[rev-vdW-DF2] wurtzite-derived Zn2PN3: enthalpy of formation = -0.47 eV/atom
[r2SCAN+rVV10] Li2ZnS2 (P3m1): enthalpy of formation = -1.26 eV/atom
[r²SCAN] BaSrPtZn (R3m): enthalpy of formation = -0.63 eV/atom
[HSE06] Cu3TaTe2Se2 (Cmm2): enthalpy of formation = -0.53 eV/atom
[HSE06] Ca6OS5 (C2/m): enthalpy of formation = -2.35 eV/atom
[r²SCAN] ZrVO4 (C2/c): enthalpy of formation = -3.18 eV/atom
[r²SCAN] ScPtZn (Cmcm): enthalpy of formation = -1.01 eV/atom
[r²SCAN] MgZn2N2 (P-3m1): enthalpy of formation = -0.31 eV/atom
[r²SCAN] BaGd2O4 (Pnma): enthalpy of formation = -3.48 eV/atom
[r²SCAN] BaAg2As2 (I4/mmm): enthalpy of formation = -0.58 eV/atom
[r²SCAN] Sr2F5 (Ibam): enthalpy of formation = -3.61 eV/atom
[r²SCAN] wurtzstannite Cu2MnGeS4: enthalpy of formation = -0.59 eV/atom
[HSE06] Y3IrO6 (R-3): enthalpy of formation = -2.94 eV/atom
[r2SCAN+rVV10] HgCdTe2 (R3m): enthalpy of formation = -0.34 eV/atom
[HSE06] NaLiMgCl4 (Imma): enthalpy of formation = -1.95 eV/atom
[HSE06] Ga4GeSb2Te (I-4): enthalpy of formation = -0.25 eV/atom